| crystal | symmetry | theory | result |
|---|---|---|---|
| YAgBi22Al8O48 | Pm, #6 | r²SCANh | theoretical E_gap with SO coupling 1.65 eV; volumetric mass density 8.06 g/cm^3; energy relative to competing phases 100 meV per atom |
| lithium copper hafnium oxide Li7CuHf4O12 | P2, #3 | DFT-HSE06 | theoretical E_gap with SO coupling 3.88 eV |